TiO2(001) (anatase, hydroxylated, terminal OH at 4.7 nm⁻²), O atom (in CH3O; bonded to C, and to Ti of the surface; accepting an H bond from O) of the adsorbed product of the step OH* + MeOH → OMe* + H2O, surface coverage 0.78 nm⁻² by r2SCAN ΔSCF on r2SCAN+rVV10 geometries (remark: the real surface's full reconstruction is left out; the product may have lower forms) -> core-level O 1s binding energy (from the vacuum level of the adsorbate-free surface, calibrated to one measured line) 536.98 eV, core-level O 1s binding-energy shift (relative to the substrate's own line) 1.32 eV, initial-state part of the O 1s shift (relative to the substrate's own line) 0.34 eV, final-state (screening) part of the O 1s shift (relative to the substrate's own line) 0.98 eV
am-SiO2 with a surface OH concentration of 4.1 per nm², surface O atom (bonded to Si, and to Si of the adsorbate; 0.5 Å below the adsorbate-free surface's top heavy atom; one of 3 alike) beside the adsorbed product of the step O-H* + (O)2Si(OEt)2* → (O)3Si(OEt)* + EtOH (earlier: Si(OEt)4 binds at O-H and loses OEt as EtOH, then the grafted group loses OEt as EtOH to another O-H), surface coverage 0.69 nm⁻² by HSE06 ΔSCF on r2SCAN+rVV10 geometries (remark: its lab check passed, but had no case like this; one small patch, and a learned potential made the glass; the surface is metastable, as it has a lower form; the product may have lower forms) -> core-level O 1s binding energy (from the vacuum level of the adsorbate-free surface, calibrated to one measured line) 538.18 eV, core-level O 1s binding-energy shift (relative to the substrate's own line) 0.01 eV
am-HfO2 with a surface OH concentration of 6.7 per nm², surface O atom (bonded to 3 Hf, and to Al of the adsorbate; 2.5 Å below the adsorbate-free surface's top heavy atom) beside intact adsorbed AlHMe2, surface coverage 0.84 nm⁻² by r2SCAN ΔSCF on r2SCAN+rVV10 geometries (remark: its lab check passed, but had no case like this; one small patch, and a learned potential made the glass) -> core-level O 1s binding energy (from the vacuum level of the adsorbate-free surface, calibrated to one measured line) 535.11 eV, core-level O 1s binding-energy shift (relative to the substrate's own line) 0.76 eV, initial-state part of the O 1s shift (relative to the substrate's own line) 0.58 eV, final-state (screening) part of the O 1s shift (relative to the substrate's own line) 0.18 eV
hydroxylated α-Al2O3(0001) (15.3 bridging OH/nm²), surface O atom (bonded to 2 Al, and to Ga of the adsorbate; level with the adsorbate-free surface's top heavy atom; one of 2 alike) beside the adsorbed product of the step O-H* + O-GaEt2* → (O)2GaEt* + C2H6 (earlier: GaEt3 binds at O-H and loses Et as C2H6), surface coverage 0.73 nm⁻² by PBEsol ΔSCF on r2SCAN+rVV10 geometries (remark: its lab check passed, but had no case like this; the product may have lower forms) -> core-level O 1s binding energy (from the vacuum level of the adsorbate-free surface, calibrated to one measured line) 533.96 eV, core-level O 1s binding-energy shift (relative to the substrate's own line) -0.38 eV